Within r²SCAN+rVV10, the etch step (*Ge)2GeF2 + HF(g) + H2O(g) → (*Ge)GeF3 + *GeH + H2O(g) (HF breaking the Ge-Ge back bond, with H2O as the proton's relay; once the site has reacted with 1 HF) on H-Ge(111) surface with each top Ge atom singly terminated (simulation cell of 1.25 nm²) (remark: its k-points omit Γ, so the gap may be too wide) is found to have a lowest unoccupied energy level of the slab relative to vacuum after the reaction step and removal of any gaseous product of -3.96 eV.
The Zn–vacancy complex (Zn_Al–V_N) in 2H-AlN (charge -1, spin 1/2, about Cs symmetry, nucleus: N with 4 Al at 1.87 to 1.89 Å, 1.88 Å from the atom with the most spin) was studied in DD-PBE0 on HSE06 geometries, where its isotropic part of the nitrogen-14 hyperfine tensor equals 21.8 MHz, its ¹⁴N anisotropic hyperfine constant b (A∥ = a + 2b) equals 2.21 MHz, its CQ(¹⁴N) equals -0.19 MHz and its ∫(ρ↑ − ρ↓) dV over the atom's Voronoi cell equals 0.048 electrons.
S on O's site near the interface of amorphous HfO2 on monolayer MoS2 (1.4 Å into the amorphous HfO2 from interface 2, at a site bonded to 4 Hf) was studied in HISS (remark: one site in one model; shallow levels aren't counted; includes a wider rearrangement of the stack), where its lowest-energy charge state when the Fermi level lies at the monolayer MoS2 valence-band edge equals 2 e and its stable defect charge at EC − EF = 0 in 1L MoS2 equals 0.00 e.
WF6 on pristine rutile-type GeO2(110) (adsorbed without dissociation, 0.93/nm²) was studied in r²SCAN+rVV10 (remark: not checked against measurements; partly dissociated, with a bond stretched by over 18%; depends on the slab's thickness), where its energy of adsorption, negative when adsorption is favorable equals -1.01 eV.
Within HSE, oxygen vacancy with incorporated sulfur near the interface between amorphous HfO2 and the amorphous SiO2 beneath it (1.2 Å into the a-HfO2 from interface 1) (remark: one site in one model; a metastable level; the passivant doesn't stay bonded at the defect; the defect moves or rebonds away from this site; includes a wider rearrangement of the stack; an unsure charge correction; this method missed its lab check) is found to have a defect level (+6/+5) above EV of a-HfO2 of 2.53 eV.
Within ωB97M-V/SMD//B3LYP-D4, the GeH(GeH3)2-H + Br2 reaction (Ge–H oxidation, aqueous, Ge cluster model) (concerted oxidation with 3 additional explicit waters, etchant concentration 1 mol L⁻¹) (remark: this method missed its lab check; the change with temperature is unreliable; rough, as its top isn't a saddle; ωB97M-V's barriers for Ge and SiGe are far above those from measured etch rates) is found to have an overall free-energy barrier ΔG‡ (80 °C, largest climb from the reactants or any earlier minimum) of 40.2 kJ mol⁻¹ and a log10 of the pseudo-first-order Eyring rate constant per bond in s⁻¹ at 80 °C and 1 mol/L etchant of 6.9.
Dissolved Pd in Mo2C (Pbcn) (rich limits set by the pure elements or spontaneous vacancies, ignoring other compounds) was studied in r²SCAN (remark: this method missed its lab check), where its Mo-rich equilibrium activation enthalpy of diffusion via V_Mo, with its most stable site as the zero of energy equals 4.91 eV and its C-rich equilibrium activation enthalpy of diffusion via V_Mo, with its most stable site as the zero of energy equals 4.65 eV.
A Zn atom (bonded to 3 O and 1 H; to 4 O without the defect; 1.66 Å from the defect) at an O vacancy with one H 3.4 Å away (charge -1; as H on metal; the missing O was bonded to 4 Zn; the metals nearest to the vacant site are In at 1.8 Å, Zn at 1.9 Å, Zn at 1.9 Å, Zn at 2.7 Å and Zn at 3.1 Å) in a-In-Zn-O (cation ratio In:Zn = 1:3) was studied in HSE06 on r²SCAN geometries (remark: such values missed their lab check; a learned potential made the glass; it may ionize in a larger cell; metals trap two of the electrons, and in HSE06 such forms are almost never as stable as charge +1), where its ⁶⁷Zn NMR quadrupolar coupling parameter C_Q equals 16.1 MHz.
An interstitial hydrogen atom at a ⟨100⟩-type edge dislocation in cubic Mo (Im-3m) (b = ⟨100⟩, line direction ⟨011⟩, slip plane (011), defect spacing of 8.9 Å along the line) was studied in GGA-PBEsol, where its bulk value of the shortest H bond length equals 1.82 Å and its Löwdin charge of H in the bulk equals -0.13 e.
Within r²SCAN with HSE06 band edges, a N substitutional on O in cubic La2O3 (Ia-3) (remark: r2SCAN misplaces the host's 4f levels; a charge may not be stable; an unsure finite-size correction; the carriers may be the host's own; the host's gap may be too narrow; this method missed its lab check) is found to have a transition level ε(+5/+4) measured from the VBM of 0.29 eV and a transition level ε(+5/+4) measured down from the CBM of 4.64 eV.
Within CCSD(T)//ωB97X-D3(BJ), the gas-phase dissociation Ta(NtBu)Br → TaBr + NtBu (remark: not checked against measurements; includes a large, rough spin-orbit shift; a ground state's spin is unsure) is found to have a 0 K bond dissociation energy of 6.12 eV.
Within rev-vdW-DF2, the band of the Hf-O stretch of OH bonded to Hf (mixed with the motion of the slab's own bonds; the higher in wavenumber of 2 such; one mode per cell) at the reacting site before the step O-Hf(C5H5)(OH)2* + H2O → O-Hf(OH)3* + CpH (earlier: HfCp(NMe2)3 binds at O-H and loses NMe2 as HNMe2, then H2O replaces the grafted group's NMe2 with OH, releasing HNMe2 (twice)) on α-cristobalite SiO2(101) with a single-silanol density of 4.9 nm⁻² (in-plane cell area of 1.6 nm²) is found to have a mean bond length ⟨r⟩ of the stretching bonds of 1.949 Å.